Q: What does r²SCAN+rVV10 give for the reaction Ru(EtCp)2 → C14H17Ru* + H* (by C-H scission; Ru(EtCp)2 = bis(ethylcyclopentadienyl)ruthenium) at a full inhibitor layer of bis(dimethylamino)dimethylsilane (bound by SiMe2(NMe2)2 → SiC6H17N2* + ½ H2; 1.9 per nm²), less one molecule per cell, on clean Ru(0001) (surface cell area 1.57 nm²) (remark: an unconfirmed saddle)?
A: The transition-state Bader charge of the reacting Ru atom is 0.07 e, the transition-state Bader charge of the reacting C atom is -0.32 e and the transition-state Bader charge of the reacting H atom is -0.03 e.